Simulation summary

Formula & System & Functional & Remark & Result \\
\hline
vitreous Na₂Si₂O₅ & reaction Si-O + H2O → Si-OH + H-O of one molecule with one Si-O bond, at one 1.57 Å bond picked for a low transition state, with the attacked Si bonded to 4 O, and the leaving O to 1 Si and 3 Na at angles of 92°, 100° and 147° to the bond & PBE0-D3(BJ) on r2SCAN+rVV10 geometries & a learned potential made the glass; the attacked bond doesn't fully break & calculated gamma-point energy gap of the simulation cell at the TS geometry 5.92 eV; calculated Γ-point electronic gap of the cell in the reaction's final state 5.93 eV \\
bare Ru(0001) & reaction [C6H5N]H* + Ti(NMe2)4 → [C6H5N]Ti(NMe2)3* + HNMe2 (Ti(NMe2)4 = tetrakis(dimethylamido)titanium) at a full inhibitor layer of aniline (bound by aniline → C6H6N* + ½ H2; 1.9 per nm²), 1.57 nm² cell & optB88-vdW//r2SCAN+rVV10 & not checked against measurements & energy of the transition state with respect to the separated reactants -0.44 eV; E_a from the adsorbed state 0.66 eV; reaction energy to the adsorbed products, relative to the separated reactants -1.18 eV; reaction energy from the separated reactants to the separated products -0.70 eV \\
amorphous oxide of In and Ga in the atomic ratio 3:1 & O atom (bonded to 1 In and 2 Ga at 1.82 to 2.15 Å) (the higher in coupling of 2 such), defect-free, quenched sample 4 & LAK on r2SCAN geometries & such values missed their lab check; a learned potential made the glass & ¹⁷O quadrupole coupling constant (C_Q) 5.51 MHz \\
vacancy-compensated Mg-doped Hf₀.₅Zr₀.₅O₂ in the antipolar Pbca structure, 3.12% Mg on cation sites, 1.56% V_O on O sites & clamped to the polar phase's (001) plane at -1% biaxial strain, in its own lowest orientation, one quasi-random Zr16Hf15MgO63 cell & PBEsol & not checked against measurements & calculated band gap (counting any defect levels) 3.8 eV \\
the 180° domain wall on (010) in polar orthorhombic (Pca21) HfO2 & with the tetragonal pattern kept and the polar layers in register, strained across the polar axis by -3% along a and 0% along b & LDA on r2SCAN+rVV10 geometries & not checked against measurements & domain-wall energy 402.3 mJ/m²; energy barrier for collective wall migration by one step (O remains in its cation tetrahedron) 69.1 mJ/m² \\
a-In–Ga–Zn–O with cation ratio In:Ga:Zn = 1:2:1 & O atom (bonded to 1 Ga and 2 Zn; 2.47 Å from the defect) at an O vacancy (charge 0; the missing O was bonded to 1 In, 2 Ga and 1 Zn; nearest metals Ga at 1.6 Å, In at 1.7 Å, Ga at 2.1 Å, Zn at 2.5 Å and Zn at 3.6 Å) & LAK on r2SCAN geometries & such values missed their lab check; a learned potential made the glass & ¹⁷O quadrupole coupling constant (C_Q) 3.80 MHz \\
gas-phase reaction SnH₃F⁻ → SnH₃⁻ + F & - & ωB97M-V//ωB97X-D3(BJ) & not checked against measurements & 0 K dissociation energy 3.34 eV \\
bare Co(0001) & C atom (bonded to H and 2 C; one of 3 alike) of intact adsorbed benzene, coverage 1.19 per nm² & PBEsol ΔSCF on r2SCAN+rVV10 geometries & not checked against measurements & core-level C 1s binding-energy shift (relative to C bonded to H and 2 C in gaseous C6H6, after adding the adsorbate-free surface's work function) -0.60 eV \\
fluorinated monoclinic ZrO2(-111), with 18.0 F per nm² & etch step *ZrF5 + *O + HF(g) + HF(g) → *ZrF5-F + *O-H + HF(g) (HF splitting its H-F bond over ZrF5 and O, with a second HF as the proton's relay), 1.33 nm² cell & rev-vdW-DF2//r2SCAN+rVV10 & not checked against measurements; other bonds change too; the product isn't quite the equation's; the surface is metastable, as it has a lower form & reaction energy from separated reactants to separated products 0.19 eV; ΔE_rxn from isolated reactants to adsorbed products (before desorption) -0.27 eV; desorption energy of the gas-phase product 0.46 eV \\
breaking of the Si–N bond by aqueous HF plus H₃O⁺ in a Si(OSiH₃)(NH₂)₂-NHSiH₃ cluster representing silicon oxynitride & 3 further explicit waters, etchant at 1 mol/L, its parts already together, associative path & ωB97M-V/SMD//B3LYP-D4 & this method missed its lab check & ΔG(separated reactants → reactant complex) at 25 °C -20.1 kJ mol⁻¹; Gibbs free energy difference ΔG at 25 °C of transition state 1 (Si-F formation accompanied by H transfer) with respect to the sum of the isolated reactants -4.2 kJ mol⁻¹; Gibbs free energy of the first intermediate (adduct) relative to the separated reactants at 25 °C -43.3 kJ mol⁻¹; ΔG of the second intermediate vs. separated reactants (adduct, 25 °C) -92.5 kJ mol⁻¹; ΔG(isolated reactants → TS3) at 25 °C with the Si-O bond forming in TS3 -72.5 kJ mol⁻¹; ΔG(INT3, adduct) vs. separated reactants at 25 °C -91.4 kJ mol⁻¹ \\
amorphous silicon nitride with excess silicon and 13 at.% incorporated H (SiN:H, simulated as Si₅₂N₅₆H₁₆) & reaction Si-Si + HF → Si-F + H-Si of one molecule with one Si-Si bond, at one 2.44 Å bond picked for a low product, with the attacked Si bonded to 3 N and 1 Si, and the leaving Si to 3 N and 1 Si at angles of 90°, 114° and 119° to the bond & PBE0-D3(BJ) on r2SCAN+rVV10 geometries & barely checked against measurements; the glass is a bond-switching model; probably about 0.2 eV too low, to judge by coupled cluster on molecules; the highest of 2 saddles; a higher saddle may lie on the way & ΔE‡ (relative to the separated gas molecule and glass) 1.50 eV; reaction barrier measured from the molecule's most stable state beside the bond 0.61 eV \\
InP & point defect O_P, charge +1, no free-carrier scattering & PBEsol (partly with r2SCAN force constants) + T-matrix and Boltzmann transport & the same calculation in r2SCAN missed its lab check on dopants that give free carriers; the defect's scattering is probably a little low; the change in the bonds probably reaches beyond the atoms calculated & defect concentration at which κ_latt(300 K) is 10% below its defect-free value 1.5e+19 per cm³; defect concentration at which κ_latt(300 K) is 50% below its defect-free value 2.7e+20 per cm³ \\
vitreous SiO₂ & one Ne atom, at one cell's lowest site, centred 2.95 Å from the nearest atom of the undisturbed glass, closest contact Ne to O 2.97 Å & rev-vdW-DF2 on r2SCAN+rVV10 geometries & not checked against measurements; a learned potential made the glass & incorporation energy E_inc (free-gas reference, negative means bound) -0.10 eV \\
the reaction Rh(Cp)* + O* → Rh(cyclo[CCHCHCHCH])* + OH* on Rh(211) & - & RPBE//rev-vdW-DF2 & this method puts whole depositions too far uphill & ΔE_rxn (species adsorbed separately) 0.22 eV \\
MoO₂Cl₂* + H* → MoO₂Cl* + HCl* on the Si-terminated (10-11) surface of hexagonal MoSi₂ & - & optB88-vdW//rev-vdW-DF2 & this method puts whole depositions too far uphill & ΔE_rxn (species adsorbed separately) 0.99 eV \\
rutile-type TiO₂ with 2 substitutional Al on the Ti sublattice and 1 vacancy on the O sublattice per 16-formula-unit cell & lowest arrangement found, (101) film at -2% biaxial strain, space group P1, the ideal rutile cell's axes & r2SCAN+rVV10 & not checked against measurements; the rutile cell can't hold a distortion that may lower it; for one orientation of the dopants; undoped rutile TiO2 comes out much too soft; includes local shifts around the defects & average Ti polar off-centering along a 0.032 Å; mean Ti polar displacement along the b axis 0.032 Å; average polar shift of Ti in the c direction 0.001 Å \\
Si(100)-(2×1), with one H on each dimer atom & reaction GeCl4 → GeCl3* + Cl* (opening one of the surface's Si-Si bonds), 1.18 nm² cell & HSE06-D3(BJ)//r2SCAN+rVV10 & r2SCAN+rVV10 missed its lab check on barriers; from a constrained structure, not a true saddle & E_a from the adsorbed state 1.54 eV; energy of the transition state with respect to the separated reactants 1.06 eV \\
perovskite-type SrTiO₃/SrZrO₃ superlattice with (111) interfaces & 1 and 1 cation planes in turn, stress-free, space group P21/c, pseudocubic axes a ≤ b ≤ c & LDA & the same calculation in PBEsol on the r2SCAN+rVV10 structure missed its lab check & a-axis high-frequency permittivity ε_∞ 5.36; clamped-ion permittivity along the b axis 5.38; cc component of the high-frequency dielectric tensor ε_∞ 5.38 \\
gas-phase dissociation Se(NMe2)(OH)⁺ → Se(NMe2)⁺ + OH & - & ωB97M-V//ωB97X-D3(BJ) & not checked against measurements & 0 K dissociation energy 2.57 eV \\
amorphous SiO2 with one OH group to six Si (modelled as Si36O75H6) & one NH3 molecule, at one cell's bottleneck, in a ring of 10 Si and 10 O atoms, centred 2.21 Å from the nearest atom of the undisturbed glass, closest contact H to O 2.02 Å & r2SCAN+rVV10 & not checked against measurements; the glass is a bond-switching model; a lower path may be missing & permeation activation energy E_P (maximum along the most favorable pathway through the glass, measured from the free gas) 0.33 eV; migration barrier from the lowest-energy site to the highest saddle point on the most favorable path through the glass 1.25 eV; ZPVE contribution to the permeation energy barrier 0.12 eV \\
the first intermediate in the aqueous cleavage of the Ge-Si bond of Ge(SiH3)(OH)2-SiH3 (a cluster model of SiGe) by OH⁻ with N(CH3)4⁺ & 3 further explicit waters, etchant at 1 mol/L, its parts already together, associative path; at this point: adduct & B3LYP-D4/C-PCM & - & Ge–Si distance to the leaving group 2.402 Å \\
wurtzite AlN with Dy on 4.17% of the cation sites & stress-free, one quasi-random Al46Dy2N48 cell, single domain & HSE06 & the same calculation in r2SCAN+rVV10 missed its lab check & piezoelectric tensor component d33 6.1 pm/V; piezoelectric tensor component d31 -2.5 pm/V; piezoelectric tensor component d15 -3.0 pm/V; thin-film piezoelectric coefficient d33,f along c, substrate-clamped 4.48 pm/V \\
elementary step Zn(C₂H₅)* → Zn* + C₂H₅* on the (110) surface of molybdenum & - & RPBE//rev-vdW-DF2 & this method puts whole depositions too far uphill & ΔE_rxn (species adsorbed separately) -0.22 eV \\
bare Cu(100) substrate & ordered monolayer of the amine C18H39N (R-NH2 → RNH2*, R = octadecyl), 3.94 molecules per nm², 1 per cell & BEEF-vdW on rev-vdW-DF2 geometries & not checked against measurements & reaction energy per molecule relative to the uncoated surface and gas-phase molecules (negative = favorable) -1.46 eV; work function of the bare surface 4.73 eV \\
amorphous MgSiO3 & reaction Si-O + NH3 → Si-NH2 + H-O of one molecule with one Si-O bond, at one 1.62 Å bond picked as typical, with the attacked Si bonded to 4 O, and the leaving O to 1 Si and 3 Mg at angles of 80°, 128° and 139° to the bond & r2SCAN on r2SCAN+rVV10 geometries & barely checked against measurements; a learned potential made the glass; other bonds change too; probably about 0.2 eV too low, to judge by coupled cluster on molecules; the search is unsure in glasses with a metal; the highest of 3 saddles; includes the molecule's move from another atom, where it may react more easily & reaction barrier measured from the molecule's most stable state beside the bond 1.65 eV \\
amorphous InGaZnO4 of low density (5.24 g/cm³) & O atom (bonded to 1 In, 1 Ga and 2 Zn; 2.98 Å from the defect) at an O vacancy holding one H (charge +1; as H on metal; the missing O was bonded to 1 In, 1 Ga and 1 Zn; nearest metals Zn at 1.9 Å, In at 2.2 Å, Zn at 2.7 Å, Ga at 2.9 Å and In at 3.2 Å) & r2SCAN & such values missed their lab check; a learned potential made the glass & ¹⁷O quadrupole coupling constant (C_Q) -1.76 MHz; asymmetry η_Q of the quadrupole coupling tensor 0.83 \\
interstitial Sn in amorphous Ru₃₇Ta₃₇N₂₆ & relaxed from the largest voids, mean over sites & RPBE on r2SCAN geometries & the same calculation in r2SCAN missed its lab check; a learned potential made the glass; other atoms move most in some hops; single hops understate the barrier to diffusion & E_m of the easiest single hop 2.18 eV; saddle-point solution energy of the lowest-barrier hop vs. bulk Sn 4.04 eV \\
w-GaN:B with B at 16.7% of cation sites & stress-free, one quasi-random Ga40B8N48 cell & r2SCAN+rVV10 & not checked against measurements & a-axis lattice constant 3.070 Å; c 5.040 Å \\
Br atom adsorbed on the Al/Sc-terminated (111) surface of Al₃Sc & - & RPBE//rev-vdW-DF2 & the same calculation in rev-vdW-DF2 missed its lab check & chemisorption or physisorption energy (negative if bound) -3.03 eV; formation energy relative to HBr(g) and H₂(g) -1.44 eV \\
CNH adsorbed on Si-terminated C49-TiSi2(021) (axes a < c < b) & - & r2SCAN+rVV10//rev-vdW-DF2 & the same calculation in rev-vdW-DF2 missed its lab check & formation energy referenced to gas-phase CH₄, NH₃ and H₂ 1.97 eV \\
H-covered 4H-SiC(000-1) & neutral S atom on C's site, 0.98 nm² cell & r2SCAN+rVV10 & this method missed its lab check; other bonds change too; the dopant has lost some of that site's bonds & segregation energy from the fifth atomic layer to the top atomic layer (negative if favourable) -1.68 eV \\
Cu at the Rh/TiN coincidence phase boundary with (111) planes facing each other and Ti-terminated TiN & most stable site, one solute atom per 1.00 nm², matched at 16:13 surface cells, rotated by 13.9°, TiN strained by -0.4% and -0.4% & r2SCAN & an idealized interface, with no sites tried inside the TiN & distance between the copper solute and its closest rhodium neighbor 2.66 Å; Bader charge of the Cu solute 0.23 e; Hirshfeld-projected local moment on the Cu impurity atom 0.00 μ_B; Cu solute Voronoi volume 13.9 Å³ \\